DFT results

formula  method  remark  adatom–Mo bond length (shortest) at the most stable site [Å]  perpendicular height over the clean surface's highest atom, in the most favorable site [Å]  atoms-in-molecules (AIM) charge at the lowest-energy site [e]  magnitude of the Hirshfeld atomic spin population N↑ − N↓ of the adatom at the minimum-energy site [Bohr magnetons]
a single Cu adatom on Mo(110) with Zr in a quarter of its top layer  r²SCAN+rVV10  the added element's arrangement is assumed  2.57  1.57  -0.39  0.00